First-principles data

Task: estimate the optB88-vdW result for AlMoGe (P3₂12, No. 153).
Answer: theoretical band gap 0.00 eV

Q: What does HISS give for 2H graphite (carbon) (+1% uniaxial strain along [1-100])?
A: The theoretical band gap is 0.00 eV.
In the lab, unstrained C (graphite, P63/mmc) shows a band gap of 0.0 eV (0 K).

Task: estimate the r²SCAN result for VTaN (P3̄m1, No. 164).
Answer: theoretical band gap 0.00 eV

Task: estimate the PBEsol+SOC result for Rh₂Ir (I4/mmm, No. 139).
Answer: theoretical band gap 0.00 eV

Q: What does M06-SX give for WC-type hafnium monosulfide?
A: The theoretical band gap is 0.00 eV.

Q: What does GW (G0W0@r2SCAN) give for ordered Al₂Se₁.₅S₁.₅ (Cm, No. 8) (-0.5% uniaxial strain along [001])?
A: The theoretical band gap is 2.66 eV.

Q: What does HSE06 give for MgLi₂GeTe₄ (I4̄, No. 82)?
A: The theoretical band gap is 1.92 eV.

Task: estimate the PBEsol result for HfCo₂Si₂ (I4/mmm, No. 139) (+3% biaxial strain in the (100) plane, other dimensions held).
Answer: theoretical band gap 0.00 eV

Q: What does LDA give for ordered Zn₀.₅Cd₀.₅S₀.₂₅Se₀.₅Te₀.₂₅ (Amm2, No. 38)?
A: The theoretical band gap is 0.25 eV.

Task: estimate the HSE06 result for ordered PtSi₀.₂₅Ge₀.₇₅ (Pmm2, No. 25) (on the lattice of Sn4SiGe3).
Answer: theoretical band gap 0.00 eV

Task: estimate the HSE06 result for ordered Mg₀.₅Cd₀.₅Se₀.₇₅Te₀.₂₅ (Cm, No. 8).
Answer: theoretical band gap 0.58 eV

Task: estimate the HSE06 result for Pt3Pd3GeSi2 (P-62m).
Answer: theoretical band gap 0.00 eV

Task: estimate the PBEsol+DMFT result for MgV₂O₆ (magnesium metavanadate) (C2/m, No. 12) (-3.6% uniaxial strain along [100], other dimensions held) (remark: doubtful: a label or description may not fit the structure that was computed).
Answer: theoretical band gap 3.42 eV

Q: What does HSE06 give for Heusler GaFe₂V?
A: The theoretical band gap is 1.11 eV.

Task: estimate the MGGAC result for ordered Cs₀.₅Rb₀.₅Te₀.₅Se₀.₅ (P3m1, No. 156).
Answer: theoretical band gap 1.58 eV

Task: estimate the HISS+SOC result for InAuNi (Imma, No. 74) (+2% uniaxial strain along [010]).
Answer: theoretical band gap 0.00 eV

Q: What does CAM-B3LYP give for BeAg2TiSe4 (I-4) (at 2 GPa)?
A: The theoretical band gap is 4.75 eV.

Task: estimate the r²SCAN result for RhCoTa (C2/m, No. 12) (-0.5% biaxial strain in the (001) plane).
Answer: theoretical band gap 0.00 eV

Q: What does PBEsol give for Al3NPAs (Cm) (remark: doubtful: it relaxed to a cell whose proportions differ from the given one's by over 8%)?
A: The theoretical band gap is 0.00 eV.

Task: estimate the B3PW91 result for AgNaCl₂ (P4̄m2, No. 115).
Answer: theoretical band gap 4.28 eV

Q: What does HSE06 give for AlTaMoC (P6̄m2, No. 187)?
A: The theoretical band gap is 0.00 eV.

Q: What does HISS+SOC give for SrRbCO₃F (P6̄m2, No. 187)?
A: The theoretical band gap is 6.88 eV.

Task: estimate the r²SCAN result for InAl3P4 (Amm2) (on the lattice of InAl3As4).
Answer: theoretical band gap 1.90 eV

Task: estimate the r²SCAN result for tetragonal silicon disulfide.
Answer: theoretical band gap 3.55 eV